[DFT-r2SCAN] BaLa2TiO6 (R3) (remark: without LO-TO splitting): ω_max(Γ) = 608 cm^-1
[DFT-HSE06] Hf2SnTiO8 (Cmm2): theoretical minimum direct band gap = 4.117 eV